Simulation summary

Sb2InSn [P4/mmm], -2% biaxial strain in the (001) plane by HISS (remark: doubtful: the k-mesh, or the interpolation on it, may be too coarse) => electronic DOS in a window of about ±0.2 eV centered on the Fermi energy 0.426 states/eV per atom, mean magnitude of the group velocity on the Fermi surface 9.541 10⁵ m/s
CuCo2Al3 intermetallic [I4/mmm], [100], [001] shear strain component = +6.75% by mBEEF => electronic DOS in a window of about ±0.4 eV centered on the Fermi energy 0.469 states/eV per atom
hafnium aluminum nitride (Hf3AlN) [Cmcm] by HSE06 => electronic DOS in a window of about ±0.2 eV centered on the Fermi energy 0.362 states/eV per atom
ordered Hg0.75Zn0.25S0.25Te0.75 [R3m] by PET-OMat-S (machine-learned potential) => G_Hill 14.78 GPa, polycrystalline Young's modulus (Hill) 39.23 GPa, elastic stiffness constant C11 61.25 GPa, elastic stiffness constant C12 26.47 GPa, elastic stiffness constant C13 23.52 GPa, elastic stiffness constant C33 71.09 GPa